DFT results

According to DFT-r2SCAN, Li31MnO8SeCl15 in Cm has a formation energy of -1.97 eV/atom.
According to revTPSS, FeCoSi2 in #4 has a formation energy of -0.68 eV/atom.
At the r²SCAN+rVV10 level, CuSiTe in #164 shows a formation energy of 0.12 eV/atom.
According to DFT-r2SCAN, Fe9Sn5 in #187 has a formation energy of 0.08 eV/atom.
According to DFT-r2SCAN, Sr8Ti7SiO24 in R-3 has a formation energy of -3.40 eV/atom.
According to r²SCAN+rVV10, HgCd3Zn2Te2Se4 in #6 has a formation energy of -0.59 eV/atom.
According to DFT-r2SCAN, Ca3ZnO4 in #186 has a formation energy of -2.75 eV/atom.
According to DFT-r2SCAN, Ba12Lu23AuO48 in #6 (non-spin-polarized) has a formation energy of -3.42 eV/atom.
At the r²SCAN+rVV10 level, LiAlC in #166 shows a formation energy of -0.13 eV/atom.
At the r²SCAN+rVV10 level, CuMoO4 in P21/m shows a formation energy of -1.65 eV/atom. In experiments on CuMoO4 (P-1), the formation enthalpy is -226.6 kcal/mol.
At the r²SCANh level, ZnSi3C2N2 in #31 shows a formation energy of -0.53 eV/atom.
According to DFT-r2SCAN, YbIrIn in #62 has a formation energy of -0.68 eV/atom.
At the r²SCAN+D4 level, PtSe4 in #14 shows a formation energy of -0.20 eV/atom.
At the DFT-r2SCAN level, Sr2FeMoO6 in I4/m shows a formation energy of -2.60 eV/atom.
At the DFT-r2SCAN level, V4CdC2 in #164 shows a formation energy of -0.45 eV/atom.
At the r²SCAN+rVV10 level, Ge31MoTe8Se24 in #8 shows a formation energy of -0.12 eV/atom.